First-principles data

* clean InP(110) slab, surface In atom (bonded to 3 P, and to O of the adsorbate; 0.4 Å below the adsorbate-free surface's top heavy atom) beside intact adsorbed RuO4, coverage 0.68 per nm²: PBEsol ΔSCF on r2SCAN+rVV10 geometries (remark: its lab check passed, but had no case like this; partly dissociated, with a bond stretched by over 18%; at best metastable, as a reacted form is lower) core-level In 3d5/2 binding-energy shift (relative to the substrate's own line) -0.16 eV
* bare bixbyite In2O3(111), surface In atom (bonded to 5 O, and to F of the adsorbate; 0.9 Å below the adsorbate-free surface's top heavy atom; one of 2 alike) beside reacted SiF4 (split into F3Si (on O) and F (on In)), coverage 0.56 per nm²: PBEsol ΔSCF on r2SCAN+rVV10 geometries (remark: its lab check passed, but had no case like this; other products may be lower) core-level In 3d5/2 binding-energy shift (relative to the substrate's own line) 0.28 eV